[B3LYP-D4/C-PCM with no outer waters] [SnF3(OH)(H2O)2]⁰(aq), octahedral, singlet: O-H bond length of the most positive H = 0.975 Å, zero-point energy = 178.6 kJ/mol, coordination number of Sn = 6
[B3LYP-D4/C-PCM with no outer waters] [Fe(NH3)(H2O)5]2+ in water, octahedral, quintet: O-H bond length of the most positive H = 0.971 Å, zero-point energy = 416.2 kJ/mol, coordination number of Fe = 6